DFT results

Task: estimate the Boltzmann transport with scattering in proportion to the density of states (r2SCAN's bands fitted to HSE06's, with spin-orbit coupling) result for cadmium diarsenide (I4122, tetragonal) (temperature: 900, bands: hse06).
Answer: undoped Seebeck coefficient at 900 K (scattering rate proportional to the DOS) -517 μV K⁻¹

Q: What does Boltzmann transport with scattering in proportion to the density of states (r2SCAN's bands fitted to HSE06's, with spin-orbit coupling) give for RbSn3Sb3 (Pnma, orthorhombic) (temperature: 900, bands: hse06)?
A: The undoped Seebeck coefficient at 900 K (scattering rate proportional to the DOS) is -180 μV K⁻¹.